Calculated properties

Task: estimate the r²SCAN+rVV10 result for TiSi₂(C54)(001), rearranged from the bare surface, at 7.7 adsorbed S per nm² (1.57 nm² surface cell) (remark: a rebuilt layer, which a real surface needn't reach).
Answer: average Bader charge, before surface modification, on surface Ti atoms that receive 2 added S 1.25 e, ⟨q_Bader⟩ after modification, surface Ti coordinated by 2 added S 1.32 e, average intact back-bond distance to Si and Ti prior to modification, for surface Ti subsequently coordinated by 2 added S 2.615 angstrom and average length of intact back bonds to Si and Ti after modification, for surface Ti bonded to 2 added S 2.690 angstrom

Task: estimate the r²SCAN+rVV10 result for initially bare 4H-SiC(112̄0) after adsorption of 14.9 F per nm² (1.07 nm² surface cell) (remark: a rebuilt layer, which a real surface needn't reach).
Answer: initial mean Bader charge on lifted surface Si with 3 bonds to added F 2.76 e and final mean Bader charge on lifted surface Si with 3 bonds to added F 3.28 e

Q: What does r²SCAN+rVV10 give for Br adsorbed on clean GaAs(110), coverage 17.7 nm⁻² (1.35 nm² surface cell) (remark: a lower structure may exist; a rebuilt layer, which a real surface needn't reach)?
A: The average Bader charge, before surface modification, on surface Ga atoms that receive 1 added Br is 0.73 e, the ⟨q_Bader⟩ after modification, surface Ga coordinated by 1 added Br is 0.79 e, the initial mean bond distance to back-bonded As neighbors, intact bonds, for surface Ga that takes up 1 added Br is 2.458 angstrom and the average length of the unbroken Ga–As back bonds after surface modification, for surface Ga atoms with 1 added Br attached is 2.432 angstrom.

Task: estimate the r²SCAN+rVV10 result for initially bare α-Al2O3(1-102), after adsorbing 6.6 HBr per nm² (1.22 nm² cell) (remark: a rebuilt layer, which a real surface needn't reach).
Answer: average Bader charge, before surface modification, on surface O atoms that receive 1 added H -1.71 e, ⟨q_Bader⟩ after modification, surface O coordinated by 1 added H -1.55 e, initial mean bond distance to back-bonded Al neighbors, intact bonds, for surface O that takes up 1 added H 1.854 angstrom and average length of the unbroken O–Al back bonds after surface modification, for surface O atoms with 1 added H attached 1.948 angstrom

Q: What does r²SCAN+rVV10 give for the (0001) surface of GaN, three quarters of its topmost gallium atoms capped by OH and the remainder by H₂O, following adsorption of 3.8 HF per square nanometer (1.05 nm² surface cell) (remark: a rebuilt layer, which a real surface needn't reach; the polar slab has an unscreened field; the starting surface has a lower form)?
A: The initial mean Bader charge on lifted surface Ga with 2 bonds to added F is 1.74 e and the final mean Bader charge on lifted surface Ga with 2 bonds to added F is 2.09 e.

Q: What does r²SCAN+rVV10 give for initially clean Ir(100) after adsorption of 20.4 Cl atoms per nm² (1.18 nm² surface cell) (remark: a rebuilt layer, which a real surface needn't reach; r2SCAN+rVV10's magnetism here may be an artefact)?
A: The initial mean Bader charge on lifted surface Ir with 6 bonds to added Cl is -0.06 e and the final mean Bader charge on lifted surface Ir with 6 bonds to added Cl is 1.17 e.

Q: What does r²SCAN+rVV10 give for clean CoSi₂(111) (Si-Co-Si trilayer at the surface) after uptake of 0.9 N/nm² (1.10 nm² surface cell) (remark: a rebuilt layer, which a real surface needn't reach; r2SCAN+rVV10's magnetism here may be an artefact)?
A: The average Bader charge, before surface modification, on surface Co atoms that receive 1 added N is -1.02 e, the ⟨q_Bader⟩ after modification, surface Co coordinated by 1 added N is -0.18 e, the initial mean bond distance to back-bonded Si neighbors, intact bonds, for surface Co that takes up 1 added N is 2.293 angstrom and the average length of the unbroken Co–Si back bonds after surface modification, for surface Co atoms with 1 added N attached is 2.343 angstrom.